InGaZnO4 (amorphous, 6.9 surface OH per nm²), Zn atom (bonded to 2 O of the surface) of the adsorbed product of the step O-H* + O-ZnEt* → (O)2Zn* + C2H6 (earlier: ZnEt2 binds at O-H and loses Et as C2H6), coverage 0.86 per nm²; r2SCAN ΔSCF on r2SCAN+rVV10 geometries (remark: its lab check passed, but had no case like this; one small patch, and a learned potential made the glass; the surface is metastable, as it has a lower form; its calibration, in a metal, may not carry over; the product may have lower forms); Zn 2p3/2 XPS binding energy referred to the vacuum level of the surface before adsorption and calibrated to a single measured peak 1027.67 eV